At the vdW-DF3-opt2 level, a substitutional Al impurity at the Pd site (11-fold site) in hexagonal Pd2Si (with 2.78% aluminum) shows an average DOS within approximately ±0.4 eV of the Fermi level of 0.166 states/eV per atom.
According to r²SCAN+rVV10, a substitutional C impurity at the N site (site 5 of 8) in CrMo5W2N8 (No. 156) (with 12.5% carbon) has an average DOS within approximately ±0.4 eV of the Fermi level of 0.421 states/eV per atom.
At the r2SCAN meta-GGA level, a substitutional Sn impurity at the Ga site in GaZnMn2 (No. 123) (substitution level 1/8) shows an average DOS within approximately ±0.4 eV of the Fermi level of 0.576 states/eV per atom, a spin polarization near the Fermi level of -35.07 %, a total spin moment ms of the cell of 55.45 Bohr magnetons and a maximum local spin moment of 3.647 Bohr magnetons.
According to HSE06 hybrid DFT, SrIrBN (P4/nmm) has an average DOS within approximately ±0.4 eV of the Fermi level of 0.303 states/eV per atom.
At the optB88-vdW level, a neutral vacant vanadium site in CrVB2 (No. 38) (28-site supercell) shows an average DOS within approximately ±0.4 eV of the Fermi level of 0.445 states/eV per atom.
At the HISS level, Zr6N5O (No. 12) shows an average DOS within approximately ±0.4 eV of the Fermi level of 0.285 states/eV per atom.
At the r²SCAN+SOC level, Hf substituting for Ta in TaNbW6 (P4/mmm) (1 in 4) shows an average DOS within approximately ±0.4 eV of the Fermi level of 0.404 states/eV per atom.
According to DFT (PBEsol), a neutral vacant Ir site in Pt4IrMg5 (No. 123) (40-site supercell) has an average DOS within approximately ±0.4 eV of the Fermi level of 0.309 states/eV per atom.
At the MS-PBEl level, Li substituting for Mg (site 5 of 5) in Mg15Y (P-6m2) (1 in 30) shows an average DOS within approximately ±0.4 eV of the Fermi level of 0.465 states/eV per atom.
At the vdW-DF-cx level, a neutral vacant Y site in CuIr4Y2P3 (No. 115) (40-site supercell) shows an average DOS within approximately ±0.4 eV of the Fermi level of 0.345 states/eV per atom.
At the HISS level, Hf substituting for Ti in Ti3Ni2Au3 (P-62m) (1 in 9) (remark: doubtful: the average over energy may be far from the value at the Fermi level itself, and can even change the other way) shows an average DOS within approximately ±0.4 eV of the Fermi level of 0.458 states/eV per atom.
According to DFT (PBEsol), Ni2PbPtO6 (R3) has an average DOS within approximately ±0.4 eV of the Fermi level of 0.404 states/eV per atom, a spin polarization near the Fermi level of -28.87 % and a maximum local spin moment of 1.239 Bohr magnetons.
At the r²SCAN+D4 level, a neutral vacant Zn site in Ga4ZnMg3 (No. 2) (32-site supercell) shows an average DOS within approximately ±0.4 eV of the Fermi level of 0.327 states/eV per atom.
According to HSE12s, Al6CuRu5 (No. 71) has an average DOS within approximately ±0.4 eV of the Fermi level of 0.286 states/eV per atom.
At the r²SCAN+SOC level, a neutral Pd-on-Zn antisite defect in ZnPd2V (No. 123) (32-site supercell) shows an average DOS within approximately ±0.4 eV of the Fermi level of 0.668 states/eV per atom.
According to r²SCAN+SOC, a neutral Hf vacancy in SrHfIr2Al (I-4m2) (25-atom cell) has an average DOS within approximately ±0.4 eV of the Fermi level of 0.450 states/eV per atom.